First-principles data

compound; space group; system; functional; remark; result
monoclinic Ge2BiSbTe5; Cm, No. 8; (010) facet, slab thickness = 9.1 Å; DFT-PBEsol; doubtful; workfunction 4.6 eV
monoclinic GeSi2N4; Pm, No. 6; neutral vacancy on the N sublattice (VN) (site 3 of 8), 28-atom simulation cell; DFT-PBE; doubtful; "net spin magnetisation per cell 0.498 μ_B; highest spin magnetic moment among all atomic sites 0.074 μ_B"
tetragonal In3GaTe4; I-42m, No. 121; -; DFT-r2SCAN; -; "unit-cell edge length a 8.572 angstrom; lattice constant c 7.013 angstrom"
monoclinic MgCd2HgSe4; Cm, No. 8; (010) facet, slab thickness = 10.7 Å; WC; -; IP 5.7 eV